Simulation summary

According to r²SCAN+D3(BJ), a 2D form of trigonal ZrSn3Se8 (P-3m1, no. 164) (1 layer) has a mean nearest-neighbour (NN) spacing of 2.710 Å, a geometric thickness (center to center of the outermost atoms) of 3.176 Å and a unit-cell parameter a of 7.644 Å.
At the PBE level, the (11-20) facet of trigonal InGa2As3 (P3m1, no. 156) (6.3 Å film) shows a mean nearest-neighbour (NN) spacing of 2.516 Å, a vertical distance between the film's topmost and bottommost nuclei of 4.910 Å and a smallest interatomic separation of 2.469 Å.